Relaxed structures from a DFT study of interstitial F at the metastable form of the coincidence interface of C54 TiSi2(001) with N-terminated TiN(111)

They can include metastable forms and reference structures, such as a clean host or a free molecule. Learned potentials proposed many of the starting structures, and made any amorphous part.

A slab (FN76Si80Ti97, net moment 1.1 μB), relaxed in r2SCAN with the first 59 atoms held:
254
Lattice="11.873 4.1324 0 2.3153 12.3972 0 0 0 33.23" pbc="T T F"
Ti 6.681 12.847 12.448
Ti 1.513 0.639 12.522
Ti 5.979 2.877 12.541
Ti 7.616 5.262 12.514
Ti 4.733 5.464 12.549
Ti 12.098 7.407 12.549
Ti 9.21 7.651 12.517
Ti 6.356 7.856 12.505
Ti 3.435 8.077 12.505
Ti 7.928 10.238 12.548
Ti 5.11 10.427 12.481
Ti 3.102 3.053 12.57
Ti 10.534 5.026 12.566
Ti 1.791 5.681 12.616
Ti 10.799 10.035 12.579
Ti 2.23 10.663 12.608
Ti 12.423 12.433 12.615
Ti 9.538 12.677 12.582
Ti 11.206 15.053 12.567
N 4.486 2.087 13.59
N 1.609 2.26 13.645
N 10.602 6.675 13.614
N 7.726 6.929 13.596
N 1.984 7.333 13.628
N 6.113 4.529 13.705
N 6.452 9.472 13.668
N 5.291 12.108 13.702
N 9.004 4.4 13.827
N 9.258 9.31 13.815
N 3.703 9.65 13.781
N 10.833 11.763 13.75
N 7.948 11.984 13.769
N 2.391 12.278 13.806
N 9.711 14.342 13.759
N 12.093 9.033 13.856
N 12.606 14.183 13.867
N 3.217 4.712 14.22
N 4.814 7.095 14.188
Si 4.128 8.533 15.147
Ti 4.155 11.219 15.131
Si 6.618 12.36 15.052
Ti 9.077 11.016 15.167
Si 8.97 5.514 15.3
Ti 6.744 7.011 15.324
Ti 11.276 15.274 15.314
Si 1.839 1.852 15.378
Ti 4.311 2.91 15.352
Si 6.627 4.293 15.409
Si 4.253 5.746 15.351
Ti 11.431 7.12 15.373
Si 9.136 8.355 15.383
Si 6.536 9.832 15.397
Si 11.361 12.067 15.446
Si 13.204 13.62 15.448
Si 9.004 14.188 15.393
Si 11.645 4.557 15.455
Ti 1.834 7.019 15.526
Si 11.561 9.672 15.485
Si 1.997 4.238 15.583
N 4.492 2.131 6.512
N 1.606 2.35 6.52
N 8.991 4.295 6.523
N 6.107 4.516 6.523
N 3.222 4.738 6.53
N 10.604 6.695 6.522
N 7.722 6.906 6.512
N 4.834 7.121 6.518
N 1.954 7.342 6.543
N 12.217 9.093 6.538
N 9.342 9.304 6.518
N 6.456 9.517 6.503
N 3.566 9.732 6.517
N 10.96 11.694 6.539
N 8.079 11.915 6.509
N 5.188 12.133 6.5
N 2.306 12.348 6.519
N 12.568 14.083 6.536
N 9.697 14.304 6.526
Ti 2.987 1.401 7.331
Ti 11.981 5.747 7.349
Ti 9.1 5.964 7.343
Ti 6.218 6.186 7.342
Ti 7.836 8.576 7.332
Ti 4.951 8.792 7.332
Ti 9.45 10.969 7.347
Ti 6.569 11.188 7.317
Ti 3.688 11.401 7.332
Ti 8.185 13.583 7.337
Ti 7.483 3.576 7.351
Ti 4.6 3.795 7.351
Ti 1.721 4.011 7.361
Ti 3.334 6.402 7.363
Ti 10.717 8.356 7.354
Ti 2.071 9.008 7.37
Ti 12.329 10.752 7.383
Ti 11.067 13.358 7.368
Ti 12.682 15.75 7.355
N 1.493 0.676 8.874
N 5.998 2.849 8.875
N 3.105 3.077 8.881
N 10.494 5.024 8.886
N 7.62 5.236 8.879
N 4.72 5.457 8.894
N 1.838 5.677 8.906
N 12.101 7.426 8.885
N 9.222 7.636 8.881
N 6.335 7.842 8.867
N 3.452 8.063 8.886
N 10.834 10.031 8.911
N 7.962 10.245 8.867
N 5.07 10.464 8.858
N 2.19 10.673 8.89
N 12.447 12.419 8.912
N 9.579 12.639 8.892
N 6.693 12.863 8.865
N 11.199 15.027 8.9
Ti 4.495 2.157 10.019
Ti 1.605 2.348 10.043
Ti 9 4.295 10.035
Ti 10.609 6.686 10.038
Ti 7.711 6.892 10.024
Ti 4.83 7.116 10.024
Ti 9.339 9.3 10.03
Ti 6.451 9.513 10.016
Ti 3.571 9.724 10.036
Ti 8.079 11.912 10.008
Ti 5.183 12.124 9.986
Ti 9.697 14.315 10.037
Ti 6.108 4.52 10.07
Ti 3.227 4.74 10.069
Ti 1.956 7.326 10.095
Ti 12.222 9.088 10.064
Ti 10.96 11.697 10.091
Ti 2.312 12.333 10.059
Ti 12.584 14.076 10.069
N 6.578 11.177 11.228
N 2.993 1.411 11.26
N 7.504 3.576 11.299
N 4.599 3.806 11.309
N 1.727 4.014 11.32
N 12.001 5.738 11.29
N 9.12 5.966 11.294
N 6.207 6.178 11.291
N 3.331 6.391 11.327
N 10.719 8.376 11.299
N 7.827 8.576 11.267
N 4.96 8.772 11.255
N 2.069 9.005 11.328
N 9.433 10.984 11.322
N 3.706 11.385 11.295
N 11.063 13.375 11.332
N 8.192 13.595 11.264
N 12.706 15.745 11.328
N 12.322 10.753 11.353
Ti 3.023 9.066 17.386
Ti 7.816 9.075 17.429
Si 7.785 11.813 17.414
Ti 10.165 13.198 17.433
Ti 5.475 13.252 17.38
Si 7.79 3.541 17.542
Ti 5.461 4.989 17.486
Ti 10.214 4.957 17.46
Si 7.914 6.377 17.548
Si 5.425 7.72 17.485
Si 10.205 10.428 17.537
Si 5.452 10.576 17.471
Si 3.003 11.787 17.469
Si 12.569 14.675 17.522
Si 5.506 2.248 17.577
Si 0.788 2.269 17.623
Si 3.117 3.588 17.596
Si 3.147 6.33 17.563
Si 10.185 7.664 17.584
Ti 12.629 9.085 17.651
Si 12.509 11.762 17.692
Si 10.166 3.586 19.636
Si 5.516 6.379 19.633
Si 3.03 7.732 19.625
Si 7.821 7.707 19.625
Ti 5.441 9.114 19.6
Si 3.107 10.475 19.593
Si 7.857 10.494 19.58
Si 10.155 11.815 19.63
Si 5.387 11.853 19.588
Ti 7.803 13.206 19.64
Si 10.21 14.596 19.643
Ti 0.724 0.794 19.661
Si 3.124 2.192 19.65
Si 0.697 3.539 19.75
Si 5.436 3.566 19.665
Ti 3.106 4.971 19.704
Ti 7.838 4.954 19.665
Si 10.259 6.333 19.658
Ti 10.218 9.079 19.703
Ti 12.552 13.248 19.678
Si 12.597 10.481 19.751
Ti 4.252 7.014 21.739
Si 6.662 8.395 21.731
Ti 6.603 11.146 21.72
Ti 13.749 15.304 21.716
Si 4.271 1.533 21.785
Ti 1.933 2.871 21.846
Ti 6.688 2.906 21.788
Si 4.318 4.259 21.848
Si 9.09 4.276 21.763
Si 6.602 5.628 21.798
Si 11.383 5.647 21.822
Si 1.876 5.675 21.818
Ti 9.039 7.033 21.771
Si 1.907 8.426 21.818
Si 4.225 9.793 21.751
Si 8.947 9.786 21.782
Ti 11.349 11.157 21.831
Si 4.293 12.534 21.792
Si 9.038 12.539 21.782
Si 11.316 13.864 21.833
Si 11.409 8.438 21.895
Si 4.285 8.392 23.759
Si 6.755 9.735 23.841
Si 6.609 12.518 23.834
Si 11.462 4.25 23.866
Si 1.748 4.394 23.875
Si 9.067 5.587 23.911
Si 4.404 5.68 23.868
Si 8.884 8.458 23.865
Si 8.751 13.833 23.871
Si 13.667 14.044 23.85
Ti 11.365 15.291 23.943
Si 1.862 1.355 23.99
Si 6.8 4.345 24.002
Ti 1.964 7.056 24.019
Ti 6.665 7.054 23.959
Ti 11.335 7.074 24.046
Si 11.524 9.793 24.029
Ti 4.304 11.122 23.99
Ti 8.967 11.124 24.005
Si 11.571 12.465 24.012
Ti 4.218 2.93 24.06
Si 3.03 9.001 25.678
Si 10.004 12.877 25.676
Si 2.989 5.272 25.795
Si 5.536 8.77 25.794
Si 10.061 9.172 25.761
Si 1.801 2.999 25.859
Si 8.873 6.952 25.896
Si 6.51 10.988 25.89
Ti 6.462 2.698 26.044
Ti 5.663 5.249 26.008
Ti 5.673 13.365 25.983
Ti 12.332 14.027 26.01
Ti 10.67 5.079 26.078
Si 8.468 4.034 26.293
Si 4.128 3.293 26.733
F 11.878 4.848 27.41

A slab (N76Si80Ti97, net moment 1.1 μB), relaxed in r2SCAN with the first 59 atoms held:
253
Lattice="11.873 4.1324 0 2.3153 12.3972 0 0 0 33.23" pbc="T T F"
Ti 6.681 12.847 12.448
Ti 1.513 0.639 12.522
Ti 5.979 2.877 12.541
Ti 7.616 5.262 12.514
Ti 4.733 5.464 12.549
Ti 12.098 7.407 12.549
Ti 9.21 7.651 12.517
Ti 6.356 7.856 12.505
Ti 3.435 8.077 12.505
Ti 7.928 10.238 12.548
Ti 5.11 10.427 12.481
Ti 3.102 3.053 12.57
Ti 10.534 5.026 12.566
Ti 1.791 5.681 12.616
Ti 10.799 10.035 12.579
Ti 2.23 10.663 12.608
Ti 12.423 12.433 12.615
Ti 9.538 12.677 12.582
Ti 11.206 15.053 12.567
N 4.486 2.087 13.59
N 1.609 2.26 13.645
N 10.602 6.675 13.614
N 7.726 6.929 13.596
N 1.984 7.333 13.628
N 6.113 4.529 13.705
N 6.452 9.472 13.668
N 5.291 12.108 13.702
N 9.004 4.4 13.827
N 9.258 9.31 13.815
N 3.703 9.65 13.781
N 10.833 11.763 13.75
N 7.948 11.984 13.769
N 2.391 12.278 13.806
N 9.711 14.342 13.759
N 12.093 9.033 13.856
N 12.606 14.183 13.867
N 3.217 4.712 14.22
N 4.814 7.095 14.188
Si 4.128 8.533 15.147
Ti 4.155 11.219 15.131
Si 6.618 12.36 15.052
Ti 9.077 11.016 15.167
Si 8.97 5.514 15.3
Ti 6.744 7.011 15.324
Ti 11.276 15.274 15.314
Si 1.839 1.852 15.378
Ti 4.311 2.91 15.352
Si 6.627 4.293 15.409
Si 4.253 5.746 15.351
Ti 11.431 7.12 15.373
Si 9.136 8.355 15.383
Si 6.536 9.832 15.397
Si 11.361 12.067 15.446
Si 13.204 13.62 15.448
Si 9.004 14.188 15.393
Si 11.645 4.557 15.455
Ti 1.834 7.019 15.526
Si 11.561 9.672 15.485
Si 1.997 4.238 15.583
N 4.492 2.131 6.512
N 1.606 2.35 6.519
N 8.991 4.295 6.523
N 6.107 4.516 6.523
N 3.222 4.738 6.53
N 10.604 6.695 6.522
N 7.722 6.906 6.512
N 4.834 7.121 6.518
N 1.954 7.342 6.543
N 12.217 9.093 6.538
N 9.342 9.304 6.518
N 6.455 9.517 6.503
N 3.566 9.732 6.517
N 10.96 11.694 6.539
N 8.079 11.915 6.509
N 5.188 12.133 6.5
N 2.306 12.348 6.519
N 12.568 14.083 6.536
N 9.697 14.304 6.526
Ti 2.987 1.402 7.331
Ti 11.981 5.747 7.349
Ti 9.1 5.964 7.343
Ti 6.218 6.186 7.341
Ti 7.836 8.576 7.332
Ti 4.951 8.792 7.332
Ti 9.45 10.969 7.347
Ti 6.569 11.188 7.317
Ti 3.688 11.401 7.332
Ti 8.185 13.583 7.337
Ti 7.484 3.576 7.351
Ti 4.6 3.795 7.351
Ti 1.721 4.011 7.361
Ti 3.334 6.402 7.363
Ti 10.717 8.356 7.354
Ti 2.071 9.008 7.37
Ti 12.329 10.752 7.383
Ti 11.067 13.358 7.368
Ti 12.682 15.75 7.355
N 1.493 0.676 8.874
N 5.998 2.849 8.876
N 3.105 3.077 8.881
N 10.494 5.024 8.886
N 7.62 5.236 8.879
N 4.72 5.457 8.894
N 1.838 5.677 8.906
N 12.101 7.426 8.885
N 9.222 7.637 8.881
N 6.335 7.842 8.867
N 3.453 8.063 8.886
N 10.834 10.031 8.91
N 7.962 10.245 8.867
N 5.07 10.464 8.858
N 2.19 10.673 8.889
N 12.447 12.419 8.912
N 9.579 12.639 8.891
N 6.693 12.863 8.865
N 11.199 15.027 8.9
Ti 4.495 2.157 10.019
Ti 1.605 2.348 10.043
Ti 9 4.295 10.035
Ti 10.61 6.686 10.038
Ti 7.711 6.892 10.024
Ti 4.83 7.116 10.023
Ti 9.339 9.3 10.03
Ti 6.451 9.513 10.016
Ti 3.571 9.724 10.036
Ti 8.079 11.912 10.008
Ti 5.182 12.124 9.986
Ti 9.697 14.315 10.037
Ti 6.108 4.52 10.07
Ti 3.228 4.74 10.069
Ti 1.955 7.326 10.095
Ti 12.222 9.089 10.064
Ti 10.96 11.697 10.091
Ti 2.312 12.333 10.059
Ti 12.584 14.076 10.069
N 6.578 11.177 11.228
N 2.993 1.411 11.26
N 7.504 3.576 11.299
N 4.599 3.806 11.309
N 1.727 4.014 11.32
N 12.001 5.738 11.29
N 9.12 5.966 11.294
N 6.206 6.177 11.291
N 3.331 6.391 11.327
N 10.719 8.375 11.299
N 7.827 8.576 11.267
N 4.96 8.772 11.255
N 2.069 9.005 11.328
N 9.433 10.984 11.322
N 3.706 11.385 11.295
N 11.064 13.375 11.332
N 8.193 13.594 11.264
N 12.706 15.745 11.328
N 12.322 10.753 11.353
Ti 3.023 9.064 17.383
Ti 7.816 9.074 17.426
Si 7.787 11.816 17.41
Ti 10.165 13.201 17.439
Ti 5.476 13.252 17.374
Si 7.787 3.54 17.548
Ti 5.462 4.986 17.49
Ti 10.213 4.955 17.459
Si 7.913 6.374 17.545
Si 5.425 7.719 17.483
Si 10.206 10.434 17.536
Si 5.451 10.575 17.468
Si 3.001 11.783 17.463
Si 12.569 14.671 17.524
Si 0.789 2.272 17.62
Si 5.508 2.25 17.582
Si 3.119 3.59 17.597
Si 3.147 6.33 17.566
Si 10.187 7.667 17.579
Ti 12.629 9.088 17.652
Si 12.509 11.765 17.697
Ti 0.729 0.789 19.647
Si 3.126 2.19 19.645
Si 10.163 3.586 19.633
Si 10.261 6.331 19.648
Si 5.516 6.382 19.63
Si 3.027 7.733 19.627
Si 7.826 7.704 19.619
Ti 5.445 9.114 19.597
Si 3.109 10.472 19.587
Si 7.865 10.495 19.567
Si 10.155 11.815 19.638
Si 5.383 11.855 19.579
Ti 7.805 13.204 19.64
Si 0.706 3.541 19.748
Si 5.445 3.561 19.684
Ti 3.109 4.971 19.709
Ti 7.842 4.957 19.667
Ti 10.22 9.08 19.699
Ti 12.547 13.248 19.689
Si 10.205 14.604 19.664
Si 12.603 10.484 19.76
Ti 4.254 7.015 21.738
Si 6.666 8.39 21.723
Si 4.219 9.786 21.746
Ti 6.598 11.128 21.691
Ti 13.749 15.291 21.705
Si 4.266 1.532 21.775
Ti 1.937 2.872 21.846
Ti 6.677 2.894 21.841
Si 9.088 4.272 21.765
Si 6.599 5.624 21.803
Si 1.877 5.666 21.839
Si 11.403 5.658 21.788
Ti 9.05 7.04 21.761
Si 1.906 8.415 21.827
Si 8.953 9.789 21.778
Ti 11.35 11.16 21.845
Si 4.278 12.533 21.797
Si 9.039 12.549 21.798
Si 4.319 4.271 21.855
Si 11.419 8.453 21.881
Si 11.307 13.862 21.854
Si 11.504 4.237 23.802
Si 4.28 8.394 23.761
Si 6.749 9.726 23.831
Si 6.56 12.443 23.761
Si 13.669 14.033 23.85
Si 1.758 4.355 23.906
Si 9.111 5.606 23.901
Si 4.402 5.703 23.875
Ti 6.682 7.066 23.95
Si 8.889 8.466 23.852
Si 8.622 13.748 23.933
Si 1.859 1.351 24.044
Si 6.86 4.437 23.997
Ti 1.969 7.056 24.042
Ti 11.348 7.084 24.002
Si 11.548 9.786 24.041
Ti 4.297 11.117 24.002
Ti 8.95 11.12 24.011
Si 11.571 12.456 24.037
Ti 11.394 15.314 23.955
Ti 4.175 2.96 24.059
Si 3.038 9.004 25.691
Si 9.989 12.894 25.694
Si 2.993 5.235 25.804
Si 5.542 8.737 25.8
Si 10.046 9.206 25.753
Si 1.815 2.897 25.948
Ti 10.808 5.185 25.912
Si 8.967 6.972 25.894
Si 6.484 10.945 25.891
Ti 5.933 13.404 25.92
Ti 6.592 2.807 25.962
Ti 5.694 5.316 26.006
Ti 12.341 14.02 26.011
Si 8.69 4.026 26.39
Si 4.251 3.337 26.739

A slab (FN76Si80Ti97, net moment 1.6 μB), relaxed in r2SCAN with the first 59 atoms held:
254
Lattice="11.873 4.1324 0 2.3153 12.3972 0 0 0 33.23" pbc="T T F"
Ti 6.681 12.847 12.448
Ti 1.513 0.639 12.522
Ti 5.979 2.877 12.541
Ti 7.616 5.262 12.514
Ti 4.733 5.464 12.549
Ti 12.098 7.407 12.549
Ti 9.21 7.651 12.517
Ti 6.356 7.856 12.505
Ti 3.435 8.077 12.505
Ti 7.928 10.238 12.548
Ti 5.11 10.427 12.481
Ti 3.102 3.053 12.57
Ti 10.534 5.026 12.566
Ti 1.791 5.681 12.616
Ti 10.799 10.035 12.579
Ti 2.23 10.663 12.608
Ti 12.423 12.433 12.615
Ti 9.538 12.677 12.582
Ti 11.206 15.053 12.567
N 4.486 2.087 13.59
N 1.609 2.26 13.645
N 10.602 6.675 13.614
N 7.726 6.929 13.596
N 1.984 7.333 13.628
N 6.113 4.529 13.705
N 6.452 9.472 13.668
N 5.291 12.108 13.702
N 9.004 4.4 13.827
N 9.258 9.31 13.815
N 3.703 9.65 13.781
N 10.833 11.763 13.75
N 7.948 11.984 13.769
N 2.391 12.278 13.806
N 9.711 14.342 13.759
N 12.093 9.033 13.856
N 12.606 14.183 13.867
N 3.217 4.712 14.22
N 4.814 7.095 14.188
Si 4.128 8.533 15.147
Ti 4.155 11.219 15.131
Si 6.618 12.36 15.052
Ti 9.077 11.016 15.167
Si 8.97 5.514 15.3
Ti 6.744 7.011 15.324
Ti 11.276 15.274 15.314
Si 1.839 1.852 15.378
Ti 4.311 2.91 15.352
Si 6.627 4.293 15.409
Si 4.253 5.746 15.351
Ti 11.431 7.12 15.373
Si 9.136 8.355 15.383
Si 6.536 9.832 15.397
Si 11.361 12.067 15.446
Si 13.204 13.62 15.448
Si 9.004 14.188 15.393
Si 11.645 4.557 15.455
Ti 1.834 7.019 15.526
Si 11.561 9.672 15.485
Si 1.997 4.238 15.583
N 4.492 2.131 6.512
N 1.606 2.35 6.52
N 8.991 4.295 6.523
N 6.107 4.516 6.523
N 3.222 4.738 6.53
N 10.604 6.695 6.522
N 7.722 6.906 6.512
N 4.834 7.121 6.518
N 1.954 7.342 6.543
N 12.217 9.093 6.538
N 9.342 9.304 6.518
N 6.456 9.517 6.503
N 3.566 9.732 6.517
N 10.96 11.694 6.539
N 8.079 11.915 6.509
N 5.188 12.133 6.5
N 2.306 12.348 6.519
N 12.568 14.083 6.536
N 9.697 14.304 6.526
Ti 2.987 1.401 7.331
Ti 11.981 5.747 7.349
Ti 9.1 5.964 7.343
Ti 6.218 6.186 7.341
Ti 7.836 8.576 7.332
Ti 4.951 8.792 7.333
Ti 9.45 10.969 7.347
Ti 6.569 11.188 7.317
Ti 3.688 11.401 7.332
Ti 8.185 13.583 7.337
Ti 7.484 3.576 7.351
Ti 4.6 3.795 7.351
Ti 1.721 4.011 7.361
Ti 3.334 6.402 7.363
Ti 10.717 8.356 7.354
Ti 2.071 9.008 7.37
Ti 12.329 10.752 7.383
Ti 11.067 13.358 7.368
Ti 12.682 15.75 7.355
N 1.493 0.676 8.874
N 5.998 2.849 8.876
N 3.105 3.077 8.881
N 10.494 5.024 8.886
N 7.62 5.236 8.879
N 4.72 5.457 8.894
N 1.838 5.677 8.906
N 12.101 7.426 8.885
N 9.222 7.636 8.881
N 6.335 7.842 8.867
N 3.453 8.063 8.886
N 10.834 10.031 8.911
N 7.962 10.245 8.867
N 5.07 10.464 8.858
N 2.19 10.673 8.89
N 12.447 12.419 8.912
N 9.579 12.639 8.891
N 6.693 12.863 8.865
N 11.199 15.027 8.9
Ti 4.495 2.157 10.019
Ti 1.605 2.348 10.043
Ti 9 4.295 10.035
Ti 10.61 6.686 10.038
Ti 7.711 6.892 10.023
Ti 4.83 7.116 10.023
Ti 9.339 9.3 10.03
Ti 6.451 9.513 10.016
Ti 3.571 9.724 10.036
Ti 8.079 11.912 10.008
Ti 5.182 12.124 9.986
Ti 9.697 14.315 10.037
Ti 6.108 4.52 10.07
Ti 3.227 4.74 10.069
Ti 1.956 7.326 10.096
Ti 12.222 9.089 10.064
Ti 10.96 11.697 10.091
Ti 2.311 12.333 10.059
Ti 12.584 14.076 10.069
N 6.578 11.177 11.228
N 2.993 1.411 11.26
N 7.504 3.576 11.299
N 4.599 3.806 11.309
N 1.727 4.014 11.32
N 12.001 5.738 11.29
N 9.12 5.966 11.294
N 6.207 6.178 11.291
N 3.331 6.391 11.327
N 10.719 8.375 11.299
N 7.827 8.576 11.267
N 4.96 8.772 11.255
N 2.069 9.005 11.328
N 9.433 10.984 11.322
N 3.706 11.385 11.295
N 11.064 13.375 11.332
N 8.192 13.595 11.264
N 12.706 15.745 11.328
N 12.322 10.753 11.353
Ti 3.023 9.061 17.381
Ti 7.817 9.076 17.438
Si 7.786 11.812 17.423
Ti 5.476 13.248 17.375
Ti 10.165 13.201 17.438
Si 7.787 3.542 17.549
Ti 5.463 4.986 17.491
Ti 10.213 4.959 17.459
Si 5.426 7.715 17.49
Si 10.206 10.433 17.539
Si 5.453 10.571 17.471
Si 3.005 11.781 17.459
Si 12.567 14.675 17.52
Si 5.508 2.244 17.584
Si 0.788 2.273 17.613
Si 3.119 3.588 17.595
Si 3.148 6.329 17.563
Si 7.912 6.376 17.553
Si 10.184 7.672 17.58
Ti 12.63 9.089 17.643
Si 12.509 11.767 17.688
Ti 0.726 0.792 19.634
Si 3.134 2.19 19.641
Si 10.152 3.595 19.63
Si 10.243 6.341 19.649
Si 5.523 6.379 19.641
Si 3.039 7.728 19.625
Si 7.821 7.702 19.64
Ti 5.45 9.11 19.603
Si 3.121 10.467 19.576
Si 7.858 10.496 19.603
Si 5.396 11.843 19.585
Si 10.144 11.816 19.634
Si 0.692 3.546 19.73
Si 5.447 3.557 19.684
Ti 3.117 4.969 19.701
Ti 7.835 4.956 19.677
Ti 10.213 9.084 19.705
Si 12.596 10.482 19.738
Ti 7.801 13.204 19.655
Ti 12.555 13.249 19.676
Si 10.202 14.6 19.66
Si 6.659 8.389 21.746
Si 4.23 9.777 21.749
Ti 6.59 11.154 21.749
Ti 13.743 15.275 21.673
Si 4.253 1.52 21.802
Ti 1.931 2.874 21.81
Ti 6.689 2.903 21.831
Si 9.088 4.284 21.785
Si 6.604 5.62 21.839
Si 1.882 5.686 21.794
Si 11.398 5.676 21.761
Ti 4.256 7.001 21.751
Ti 9.046 7.034 21.793
Si 1.906 8.416 21.812
Si 8.954 9.773 21.807
Ti 11.354 11.157 21.82
Si 4.281 12.529 21.761
Si 9.039 12.543 21.811
Si 11.315 13.858 21.832
Si 4.324 4.247 21.857
Si 11.412 8.452 21.881
Si 11.451 4.232 23.718
Si 1.779 4.388 23.826
Si 4.3 8.369 23.775
Si 6.759 9.734 23.84
Si 13.666 14.04 23.834
Si 1.812 1.391 23.905
Si 4.408 5.649 23.891
Si 8.902 8.428 23.914
Ti 4.291 11.111 23.943
Si 6.566 12.565 23.934
Si 8.694 13.789 23.915
Ti 11.384 15.288 23.945
Si 9.097 5.609 23.987
Ti 1.984 7.052 24.004
Ti 6.671 7.062 23.989
Ti 11.384 7.067 24.016
Si 11.575 9.803 24.006
Ti 8.95 11.12 24.02
Si 11.581 12.445 23.998
Ti 4.182 2.897 24.08
Si 6.882 4.435 24.071
Si 3.037 9.027 25.672
Si 10.031 12.859 25.679
Si 1.689 3.078 25.836
Si 2.972 5.154 25.803
Si 5.521 8.944 25.792
Si 10.122 9.238 25.752
Si 6.681 11.122 25.908
Ti 6.655 2.775 26.02
Ti 11.122 4.982 25.97
Si 9.373 6.937 26.003
Ti 12.369 13.932 26.011
Ti 5.53 5.099 26.078
Ti 5.116 13.214 26.12
Si 8.859 3.918 26.399
Si 4.117 3.006 26.692
F 0.974 0.36 26.948
